{"compound": "CaMn2Sb2", "space_group": "P-3m1", "system": "-2.4% equibiaxial strain in (0001), other strain components zero", "method": "BLYP", "net magnetization [Bohr magnetons per atom]": 0.0}
{"compound": "ZrTaNb2N4", "space_group": "P3m1", "method": "DFT-PBEsol", "density of states within about 0.2 eV of the Fermi energy [states/eV per atom]": 0.268}